Formula & Space group & Theory & Lowest optical phonon at the zone centre (negative if imaginary) [cm⁻¹] \\
\hline
RhZn$_2$Al$_6$ & P$\bar{6}$2m & PBEsol & 82.02 \\
Mg$_8$Ag$_2$In & Imm2 & MACE-MPA-0 (machine-learned potential) & 27.05 \\
La3Co3Sb & P63/m & SevenNet-0 (machine-learned potential) & 38.84 \\
Mn$_2$FeAl$_3$ & P4/mmm & PBEsol & 168.4 \\
V$_2$Ni$_{13}$ & P$\bar{1}$ & PET-OMat-S (machine-learned potential) & 118.9 \\
CoPt$_2$Ni & I4/mmm & EAM (force field) & 94.83 \\
RhAgTe$_4$ & P2/m & PBEsol & 62.78 \\
HgZn2Te3 & Cc & PBEsol & 27.60 \\
YCu4P2 & P42/mnm & PBEsol & 96.34 \\
Ba$_2$TaAs$_3$ & Cmcm & PBEsol & 42.86 \\
La$_4$In$_3$ & R$\bar{3}$ & SevenNet-l3i5 (machine-learned potential) & 14.21 \\
CoCu$_3$Al$_5$ & I$\bar{4}$m2 & PBEsol & 84.77 \\
TiTaMo3 & Fmm2 & PET-MAD-S 1.6 (machine-learned potential) & 67.64 \\
Co$_2$Cu$_2$Al & R$\bar{3}$m & MACE-MPA-0 (machine-learned potential) & 68.98 \\
La$_3$Al$_3$Si & Imm2 & PET-MAD-S 1.6 (machine-learned potential) & 59.36 \\
CoPd$_2$ & I4/mmm & PBEsol & 130.6 \\
Mg$_2$GeO$_4$ & Fddd & MACE-MPA-0+D3(BJ) (machine-learned potential) & 35.06 \\
LaTaN$_2$O & P2$_1$/m & MACE-MPA-0 (machine-learned potential) & 49.11 \\
CoOsF$_6$ & R$\bar{3}$ & CHGNet 0.3.0 (machine-learned potential) & -62.14 \\
YSiO & R$\bar{3}$m & MACE-MPA-0 (machine-learned potential) & 102.7 \\
BaRh$_2$In & P6$_3$/mmc & PET-OMat-S (machine-learned potential) & 22.62 \\
Fe$_4$CoAl$_2$ & R$\bar{3}$m & SevenNet-0 (machine-learned potential) & 137.7 \\
Hf$_4$SnC$_2$Se & P$\bar{6}$m2 & PBEsol & 63.91 \\
In3Ga4Ge2 & P-62m & PBEsol & 32.29 \\
Y$_4$PtZn$_2$Al & R$\bar{3}$m & PET-MAD-S 1.6 (machine-learned potential) & 60.56 \\
ZnSi$_2$O$_5$ & Cmcm & MACE-MPA-0+D3(BJ) (machine-learned potential) & 101.7 \\
MgSc$_2$SnO$_6$ & P$\bar{3}$m1 & PBEsol & 79.28 \\
Au$_8$Sb & I4/mmm & SevenNet-l3i5 (machine-learned potential) & 33.33 \\
Mg$_4$ScZn$_5$ & P4/mmm & MACE-MPA-0 (machine-learned potential) & 55.69 \\
Ti$_2$GaGe$_3$ & Amm2 & PET-OMAD-S (machine-learned potential) & 98.15 \\
IrCoCuAl & F-43m & PBEsol & 166.5 \\
SrMgZnGe$_2$ & I$\bar{4}$m2 & PBEsol & 52.89 \\